- diffusion of the interstitial H along the coincidence interface of RuAl(110) with N-terminated TiN(111), 13:21 coincidence cell, rotation angle 11.3°, TiN strained by 1.7% and -1.2%: r²SCAN (remark: this method missed its lab check; an idealized interface) defect formation energy at the boundary minus that of the same defect in bulk RuAl -0.26 eV
- diffusion of the pair of substitutional Si and a vacancy on Ru sites along the Σ5 (210)[001] symmetric tilt grain boundary in CsCl-type RuAl: r²SCAN (remark: not checked against measurements) defect formation energy at the boundary minus that of the same defect in bulk RuAl -2.86 eV